| crystal | case | method | remark | barrier to diffusion (highest point of the easiest path through the glass, relative to the lowest site, median over 5 cells) [eV] | barrier to diffusion with zero-point energy (highest point of the easiest path through the glass, relative to the lowest site, median over 5 cells) [eV] |
|---|---|---|---|---|---|
| amorphous LaAlO3 | one Ne atom | r2SCAN+rVV10 | not checked against measurements; a learned potential made the glass; in some cells the top is approximate, as no saddle converged, or a structure isn't fully relaxed, or a lower site may be missing | 1.52 | 1.53 |